{"formula": "monoclinic HfO2", "sg": "P21/c", "case": "Ba on Hf's site next to Sn on Hf's site", "xc": "HSE06", "remark": "the host may rearrange around Ba_Hf–Sn_Hf(+1); a lower state of Ba_Hf–Sn_Hf(+1) may be missing; the host may rearrange around Ba_Hf(+1); a lower state of Ba_Hf(+1) may be missing", "pair binding energy (energy cost of separating the pair) for Fermi level at the host's own trapped hole's level [eV]": 0.54}